Simulation summary

[r2SCAN meta-GGA] Al3HS4 [C2]: K0 = 33 GPa
[r2SCAN+rVV10] Ta8CsSi8N20 [P-6m2]: K0 = 112 GPa
[r2SCAN meta-GGA] Ga4Mg5Li2Te12 [I-4]: K0 = 33 GPa
[r2SCAN+rVV10] Li2CsI3 [Cmcm]: K0 = 15 GPa